We ran DFT (PBEsol) on Cu2HgGeSe2Te2 (Fmm2) (+0.8% (010) biaxial strain) and found that its lowest optical phonon at the zone centre (negative if imaginary) is 30.63 cm⁻¹.

We ran HSE06 hybrid DFT on Mg2BeHgZn2Te4S2 (P1) (remark: doubtful: it includes the strain energy of another functional's geometry) and found that its formation energy is -0.8 eV per atom.

We ran r2SCAN meta-GGA on Fe2Ga2S5 (P-3m1) (remark: not the ground state; doubtful: it includes the strain energy of another functional's geometry) and found that its formation energy is -0.6 eV per atom.

We ran DFT (PBEsol) on In2HgTe2 (P2_1/m) and found that its elastic Debye temperature is 118.9 K.

We ran DFT (PBEsol) on SrPt3Ag2 (P6/mmm) and found that its density of states within about 0.2 eV of the Fermi level is 0.362 states/eV per atom, its shear modulus (Hill average) is 60.60 GPa, its Young's modulus (Hill average) is 158.8 GPa, its elastic constant C11 is 224.8 GPa, its elastic constant C12 is 97.24 GPa and its elastic constant C13 is 86.22 GPa.

We ran WC on NaLuPoTe (R3m) (1:1 superlattice) and found that its electron effective mass is 0.43 electron masses.

We ran r²SCAN-L on Na2CuSiS2Se2 (Fmm2) and found that its density of states within about 0.2 eV of the Fermi level is 0.725 states/eV per atom.

We ran HSE06 hybrid DFT on Mg2ScZrAu2Ag2 (P-4m2) and found that its density of states within about 0.2 eV of the Fermi level is 0.514 states/eV per atom.

We ran HSE06+D3(BJ) on GdHAt2 (P63/mmc) (on the lattice of LuHAt2) and found that its magnetic moment is 1.8 μB per atom.

We ran r2SCAN meta-GGA on AgIr2Sn2 (P-3m1) and found that its volume is 19 Å³ per atom.

When TlAu2Sb (Pm) is calculated with r2SCAN meta-GGA, the density of states within about 0.2 eV of the Fermi level is 0.350 states/eV per atom.

We ran r2SCAN meta-GGA on L12 CrPt3 (Pm-3m) (remark: without LO-TO splitting) and found that its highest zone-center phonon is 211 cm⁻¹.

When CsPbBr2Cl (Cmc2_1) is calculated with DFT (PBEsol), the formation energy is -1.5 eV per atom.

We ran MACE-MPA-0 (machine-learned potential) on RbNa2CuO2 (Pnnm) and found that its volume is 19 Å³ per atom.

We ran DFT (PBEsol) on WRu2 (P6_3/mmc) and found that its resistivity times mean free path, ρλ (along c) is 6.844 10⁻¹⁶ Ω m².

When In2Al2AsBi3 (P3m1) (on the lattice of In2Al2AsSb3) is calculated with r2SCAN meta-GGA, the lowest optical phonon at the zone centre (negative if imaginary) is 16.94 cm⁻¹.

When ScCoPtAg (Pmmm) is calculated with optB88-vdW+SOC, the density of states within about 0.4 eV of the Fermi level is 0.814 states/eV per atom, the largest spin moment on one atom is 0.924 μB and the largest orbital moment on one atom, in size is 0.042 μB.

We ran DFT-LDA on ScV5 (Cmmm) and found that its density of states within about 0.2 eV of the Fermi level is 1.576 states/eV per atom.

When Ca2GaAl (R3m) is calculated with HISS, the theoretical band gap is 0.0 eV.

We ran rev-vdW-DF2 on SnSTe (C2/m) (-0.8% (100) biaxial strain) and found that its theoretical band gap is 0.0 eV.

When Zn4InHg3Al4 (I4mm) is calculated with HSE06 hybrid DFT (remark: doubtful: it includes the strain energy of another functional's geometry), the formation energy is 0.1 eV per atom.

When Zr4AsO2S (P-6m2) is calculated with HSEsol, the density of states within about 0.2 eV of the Fermi level is 0.546 states/eV per atom.

When Hg6SSe4Te (P3m1) is calculated with r2SCAN meta-GGA, the lowest optical phonon at the zone centre (negative if imaginary) is 14.34 cm⁻¹.

We ran HISS+SOC on GeSn2Te3 (C2/m) (remark: doubtful: the gap is so narrow that the bands may be crossed or inverted) and found that its theoretical band gap is 0.1 eV.

When In2Ga2BAs5 (I-4m2) (under uniaxial strain of +4.5% in the [110] direction, other dimensions fixed) is calculated with DFT (PBEsol), the lowest optical phonon at the zone centre (negative if imaginary) is 43.90 cm⁻¹.

We ran HSE06 hybrid DFT on MoPt2 (Immm) (uniaxial strain ∥ [010]: -1%) and found that its lowest optical phonon at the zone centre (negative if imaginary) is 115.1 cm⁻¹.

When In2Al2SbAs3 (P-4m2) (uniaxial strain ∥ [001]: +1.5%) is calculated with r2SCAN meta-GGA, the volume is 27 Å³ per atom.

We ran MS-PBEl on NiGe2 (Pnnm) and found that its density of states within about 0.4 eV of the Fermi level is 0.376 states/eV per atom.

When AlSb (P4_2/mnm) (uniaxial strain ∥ [110]: -0.5%) is calculated with DFT (PBEsol), the energy relative to the unstrained cell is 0.117 meV/atom and the uniaxial stress, positive in tension is -0.228 GPa.

When AgCuHgSnS4 (I-4) (+1% (100) biaxial strain) is calculated with r²SCAN+D3(BJ), the volume is 23 Å³ per atom.

We ran r2SCAN meta-GGA on Sr2Bi2O7 (Imma) (uniaxial strain ∥ [001]: -0.8%) and found that its lowest optical phonon at the zone centre (negative if imaginary) is 55.67 cm⁻¹.

When W2SiGe3 (Amm2) is calculated with HISS+SOC, the volume is 14 Å³ per atom.